Calculated properties

- clean (0001) surface of ruthenium, surface Ru atom (bonded to 9 Ru, and to C of the adsorbate; level with the adsorbate-free surface's top heavy atom) beside the adsorbed product of the step ZnEt2 → ZnEt* + Et*, surface concentration Γ = 0.99 nm⁻²: r2SCAN ΔSCF on r2SCAN+rVV10 geometries (remark: its lab check passed, but had no case like this; the product may have lower forms) Ru 3d5/2 core-level binding energy relative to EF (calibrated against one experimental peak) 279.77 eV, ruthenium 3d5/2 core-electron binding energy shift (ΔCEBE) from the same level in the substrate -0.22 eV, initial-state contribution to the Ru 3d5/2 core-level shift relative to the substrate peak -0.17 eV, ΔBE_final(Ru 3d5/2) vs. substrate peak -0.05 eV
- clean RuAl(110) surface, surface Ru atom (bonded to 6 Al and 4 Ru, and to S of the adsorbate; 0.1 Å above the adsorbate-free surface's top heavy atom; one of 2 alike) beside adsorbed atomic S, surface concentration Γ = 1.00 nm⁻²: PBEsol ΔSCF on r2SCAN+rVV10 geometries (remark: its lab check passed, but had no case like this; its calibration, in a metal, may not carry over) Ru 3d5/2 core-level binding energy relative to EF (calibrated against one experimental peak) 278.98 eV